Calculated properties

AcSbF₈ (P2₁/m, no. 11); r2SCAN; hole mass along the b-axis: 12 m₀
Ca2CrF8 (P-1); r2SCAN+U; hole mass 16° off [101]: 17 m₀; valence-band hole effective mass at an angle of 25° to the reciprocal axis a*: 31 m₀